Simulation summary

When C6H6O2(aq) ⇌ H⁺(aq) + C6H5O2⁻(aq) (ligand, in any protonation state: catecholate) is calculated with ωB97M-V/SMD//B3LYP-D4 with 12 explicit outer waters (remark: the method's mean absolute error on like measurements is 1.1 log units), the pKa at 25 °C is 9.5 and the standard Gibbs energy of reaction at 25 °C is 54.4 kJ/mol.
We ran ωB97M-V//ωB97X-D3(BJ) on gaseous TiCl(NH2)2⁺ (cation of: diamidochlorotitanium) and found that its ground-state spin multiplicity is 1.
We ran r2SCAN on a Ga atom (bonded to 4 O; 3.73 Å from the defect) at an O vacancy holding one H (charge +1; as H on metal; the missing O was bonded to 1 In, 1 Ga and 2 Zn; nearest metals Zn at 2.0 Å, Zn at 2.0 Å, Ga at 2.2 Å, In at 2.9 Å and Zn at 3.1 Å) in amorphous In-Ga-Zn oxide (In:Ga:Zn = 2:1:2) (remark: such values missed their lab check; a learned potential made the glass; includes a lasting rearrangement of the glass) and found that its quadrupole coupling C_Q of ⁷¹Ga is -21.0 MHz and its field-gradient asymmetry η is 0.28.
We ran RPBE + a Boltzmann size-effect model on AlMgSi (space group Pnma, no. 62) (grain-boundary-free, perfectly rough surfaces (p = 0), orientationally averaged) (remark: not checked against measurements; its bulk resistivity comes from a calculation that missed its lab check) and found that its thin-film resistivity at 295 K (5 nm thick) is 36.2 μΩ cm, its thin-film resistivity at 295 K (10 nm thick) is 27.0 μΩ cm, its thin-film resistivity at 295 K (20 nm thick) is 22.0 μΩ cm and its thin-film resistivity at 295 K (50 nm thick) is 19.0 μΩ cm.